Calculated properties

olivine-type Mg₂SiS₄ by Meep, on r2SCAN with the gap of HSE06 => wire-grid extinction ratio at 193 nm 34.0 dB, wire-grid transmittance at 193 nm 13 %
InMo3Se3 in P63/m by Meep, on r2SCAN+rVV10 => wire-grid extinction ratio at 193 nm 15.9 dB, wire-grid transmittance at 193 nm 31 %